DFT results

AlAgCo2 (P-6m2), Pb_{Ag}, 1 out of 9 / DFT (PBEsol) (remark: doubtful) / net spin moment of the cell 15.26 μB
Sr2TiPbO6 (P21/c), N substituting for O (site 2 of 3), 1 in 24 / DFT (PBEsol) (remark: doubtful) / calculated widest gap near the Fermi level 0.852 eV
Al12Mo3Ti (Cm), W_{Mo} (site 1 of 3), 1 out of 6 / r2SCAN+SOC (remark: doubtful: the average over energy may be far from the value at the Fermi level itself, and can even change the other way) / density of states within about 0.4 eV of the Fermi level 0.358 states/eV per atom
Na2Cu2CrTe4 (C2/m) / r2SCAN meta-GGA / magnetic moment 0.3 μB/atom